Calculated properties

At the DFT-r2SCAN level, Ca3Rh2As3 (Cmcm) shows a bare Drude plasma energy of 3.08 eV, a minimum unscreened ħω_p over polarizations of 2.16 eV, a first (lowest) plasmon energy of 15.40 eV, a solar absorptivity of the opaque material of 53 %, a visible transmittance T_vis at a film thickness of 10 nm of 40 % and a spectral width of the indefinite-permittivity range of 0.00 eV. At the r2SCAN+rVV10 level, La4 Se1 Si1 Te2 (P2/m) shows a real part of the dielectric function at 633 nm of 4.2 and an absorptive part ε2 of the complex permittivity for 633 nm light of 5.7. At the DFT-r2SCAN level, Au4 Cu2 La3 (C2/m) shows a bare Drude plasma energy of 4.62 eV, a minimum unscreened ħω_p over polarizations of 3.91 eV, a first (lowest) plasmon energy of 11.48 eV, a localized surface plasmon resonance quality factor −ε1/ε2 at 633 nm of 1.3, a solar absorptivity of the opaque material of 35 % and a visible transmittance T_vis at a film thickness of 10 nm of 49 %. According to DFT-r2SCAN, In1 O6 Rh1 Sr3 (R-3c) has an abs(CQ) for O of 3.91 MHz and a highest pure quadrupole resonance frequency of oxygen of 1.06 MHz. At the DFT-r2SCAN level, V2Ir3Ga (P4/mmm) shows an occupation n_3d per V atom of 3.8, an occupied V 3d band center relative to the Fermi level of -2.46 eV, an occupation n_5d per Ir atom of 8.0, an occupied Ir 5d band center relative to the Fermi level of -3.56 eV, an occupation n_4s per Ga atom of 1.0 and an occupied Ga 4s band center relative to the Fermi level of -8.29 eV. At the r2SCAN+U+rVV10 level, CsV3Br12 (R3c) shows an occupation n_5p per Cs atom of 6.0, an occupied Cs 5p band center relative to the Fermi level of -7.75 eV, an occupation n_3d per V atom of 3.5, an occupied V 3d band center relative to the Fermi level of -2.71 eV, an occupation n_4p per Br atom of 5.3 and an occupied Br 4p band center relative to the Fermi level of -2.68 eV. At the DFT-r2SCAN level, Au4 K1 Sn6 (Fddd) shows a nearest-neighbour Au–Sn distance of 2.81 Å and a nearest-neighbour K–Sn distance of 3.57 Å. At the DFT-r2SCAN level, Pd8 Ti1 Zn2 (Immm) shows an absorption cross section per particle volume (C_abs/V) for a small sphere immersed in water, 400 to 700 nm of 12 μm²/μm³ and an absorption cross section per particle volume (C_abs/V) for a small sphere immersed in water, 700 to 1350 nm of 4.0 μm²/μm³.